crystal  space group  system  functional  remark  result
Mo3ReS4Se4  P3m1  -  PBE+D3(BJ)  -  density of states within about 0.4 eV of the Fermi energy 0.257 states/eV per atom; largest local magnetic moment (spin contribution) 0.001 μ_B
half-Heusler TaFeSb  -  +3% [110] uniaxial strain  CHGNet 0.3.0 (machine-learned potential)  -  E_strained − E_unstrained 0.970 meV per atom; σ (uniaxial, tension positive) 0.650 GPa
zinc-blende GaBi  F-43m  at 4 GPa  DFT-PBE  -  theoretical bandgap energy 0.00 eV
ordered Cd0.5Hg0.5O  P4/mmm, No. 123  +0.75% [100] uniaxial strain  SevenNet-l3i5 (machine-learned potential)  -  E_strained − E_unstrained 0.214 meV per atom; σ (uniaxial, tension positive) 0.636 GPa
TaNb3P4  P1  Cm order  DFT-PBE  -  cell volume per atom 16.0 Å^3/atom
Hg2AsCl  P3m1, No. 156  -  PBE+D3(BJ)  doubtful: it includes the strain energy of another functional's geometry  formation enthalpy -0.15 eV/atom
Eu4ZrAl15  R-3m, No. 166  -  PBE+U  -  net magnetization 0.00 μB/atom
Mg2Zn5O7  Cm  +1.2% biaxial strain in the (001) plane  SevenNet-0 (machine-learned potential)  -  E_strained − E_unstrained 2.369 meV per atom; average in-plane stress (tensile positive) 2.542 GPa
BaY2Ta2O9  I4/mmm, No. 139  under 4 GPa pressure  DFT-PBEsol  -  reciprocal of the direction-averaged inverse hole effective mass 1.494 m_e
KZnVF7  Cmcm  -  DFT-r2SCAN  -  net magnetization 0.10 μB/atom
NbTi3Si4  Pmmm, No. 47  (001)-plane biaxial strain: -1.2%  DFT-PBEsol  -  cell volume per atom 14.3 Å^3/atom
TaZn2  Cmmm, No. 65  +0.8% [001] uniaxial strain  DFT-PBEsol  -  theoretical bandgap energy 0.00 eV